With r2SCAN meta-GGA, we obtain for the (1 0 0) surface of orthorhombic AlCaZn (#44) (d_slab = 6.8 Å) an average nearest-neighbor distance ⟨dNN⟩ of 2.804 angstrom, a film thickness measured between the outermost atomic centers of 4.884 angstrom and a minimum nearest-neighbour distance of 2.634 angstrom.
Calculations on a 2D form of rhombohedral gallium monotelluride (GaTe) (#166) (2-layer-thick film) with HSE06+D3 yield a cleavage energy Ecl of 0.19 J m⁻².
Calculations on YRu4P2 (P42/mnm) with DFT (PBEsol) (remark: without LO-TO splitting) yield a highest optical phonon frequency at Γ of 391 cm⁻¹.
With PET-OMat-S (machine-learned potential), we obtain for cubic AlCu4Ta (#216) a bulk modulus of 158 GPa.